DFT results

| Crystal | Symmetry | Case | Method | Remark | CBM effective mass [m_0] | observed |
|---|---|---|---|---|---|---|
| cubic TiBaO₃ | Pm3̄m | - | DFT (PBEsol) | - | 0.57 | TiBaO3 (P4mm): electron mass = 6.5 m_e |
| SnGaScO₅ | P2/m | - | DFT (PBE) | - | 0.36 | - |
| Ga₃InO₆ | Cm | - | DFT (PBE) | - | 0.20 | - |
| ZnCdMgS₃ | P3m1 | +1.2% biaxial strain in the (0001) plane | DFT (PBEsol) | - | 0.17 | - |
| MoW₃O₁₂ | I4mm | -1.2% biaxial strain in the (001) plane | DFT (PBEsol) | doubtful | 0.24 | - |
| MoWSe₂Te₂ | P3m1 | -0.75% uniaxial strain along [11-20] | RPBE | doubtful | 0.56 | - |
| Tl₂As₂SnS₆ | P3̄ | +2.4% biaxial strain in the (0001) plane | r2SCAN meta-GGA | - | 0.41 | - |
| Mg4ZrSiO8 | C2/m | - | r2SCAN meta-GGA | - | 0.50 | - |
| Ti₂SrBaO₆ | Pmm2 | +2.4% uniaxial strain along [001], other dimensions held | SCAN | - | 0.76 | - |
| Zr₃HfO₈ | C2/c | - | DFT (PBE) | - | 0.87 | - |
| Al₃P₂As | P3m1 | - | r2SCAN meta-GGA | - | 0.32 | - |
| BeBaTe₂ | R3̄m | - | DFT-LDA | - | 0.38 | - |
| Mo₄SSe₇ | Pm | - | rev-vdW-DF2 | doubtful | 0.57 | - |
| α-LiFeO2-type InLiO₂ | - | - | PBEsol+D3(BJ) | - | 0.29 | - |
| HgPbSe₂ | - | two-dimensional crystal | r2SCAN meta-GGA | - | 0.07 | - |
| Sn₂CdZn₃O₈ | Pm | -3.6% uniaxial strain along [001] | AM05 | - | 0.16 | - |
| YCs₃Br₆ | Fm3̄m | at 1.5 GPa | rSCAN | - | 0.38 | - |
| TaVO5 | P21/m | +1% uniaxial strain along [100] | DFT (PBEsol) | - | 2.38 | - |
| MgSnO₂ | P2₁/m | - | PW91 | - | 0.65 | - |
| PbZrO3 | P4mm | +2% biaxial strain in the (001) plane | rev-vdW-DF2 | - | 0.33 | - |
| MgPb2TeO6 | Fm-3m | - | DFT (PBE) | - | 0.46 | - |
| InScN₂ | P4/mmm | - | DFT (PBE) | - | 0.09 | - |
| NbZrSrKO₆ | F4̄3m | - | optB88-vdW | - | 0.48 | - |
| Ta₂CaO₆ | P4₂/mnm | - | PW91+U | - | 2.32 | - |
| ZrSi5N8 | I-4 | - | DFT (PBE) | - | 0.44 | - |
| GaIn₂Se₃ | - | two-dimensional crystal, +1% uniaxial strain along a shortest lattice vector | GLLB-SC | - | 0.20 | - |
| Mo₃WS₂Se₆ | Cm | -3% biaxial strain in the (100) plane | PBE+D3(BJ) | doubtful | 0.44 | - |
| TiZrO₄ | Cmmm | - | DFT (PBE) | doubtful | 0.95 | - |
| WMo3S8 | Imm2 | - | DFT (PBE) | doubtful | 0.59 | - |
| LaYAl2O6 | I-42m | -2% biaxial strain in the (001) plane | DFT (PBE) | - | 0.65 | - |
| TiZrHf₂S₈ | P4̄2m | - | DFT (PBE) | doubtful | 0.67 | - |
| Al₂Ga₃N₅ | R3m | +1.5% biaxial strain in the (0001) plane | r2SCAN meta-GGA | - | 0.22 | - |